Crystal	Symmetry	System	Method	Remark	Result
InSbO₃	R3m, No. 160	substitutional germanium impurity at the antimony site (Ge_{Sb}), 1/7 substitution	r²SCAN+rVV10	-	calculated gap between the highest occupied and lowest unoccupied levels 1.451 eV
MoIr₂Co	Cmcm, No. 63	substitutional rhodium impurity at the cobalt site (Rh_{Co}), 1/8 substitution	r²SCAN-L	doubtful: it includes the strain energy of another functional's geometry	substitution energy E_sub -0.24 eV
Rh₂AgSe₄	I4₁/amd, No. 141	neutral rhodium antisite on the silver site (Rh_{Ag}), 28-atom supercell	GGA-PBEsol	-	electronic density of states near the Fermi level (within about 0.4 eV) 0.499 states/eV per atom
Sc5AuAl4	P4/mmm	(110) surface, 7.1 Å film	r²SCAN	-	electronic density of states near the Fermi level (within about 0.2 eV) 0.889 states/eV per atom
La₂Ni₂SbP	P6̄m2, No. 187	substitutional platinum impurity at the nickel site (Pt_{Ni}) (next to 3 Sb), 1/8 substitution	PET-OMat-S (machine-learned potential)	-	substitution energy E_sub -0.59 eV
BeZn₄S₅(100) surface	I4̄m2, No. 119	3.7-Å-thick slab	GGA-PBEsol	-	electron affinity 3.08 eV
Fe₃Pd₂	P4/mmm, No. 123	substitutional platinum impurity at the palladium site (Pt_{Pd}) (site 2 of 2), 25% Pt-doped	HISS	-	electronic density of states near the Fermi level (within about 0.4 eV) 0.250 states/eV per atom; spin polarisation in the vicinity of the Fermi level -25.40 %; total magnetization of the cell 20.66 Bohr magnetons; largest atomic spin magnetic moment 3.547 Bohr magnetons
NbV₄Mn₅(101) surface	P4/mmm, No. 123	8.5-Å-thick slab	r²SCAN+rVV10	doubtful: it includes the strain energy of another functional's geometry	surface formation energy 3.91 J/m2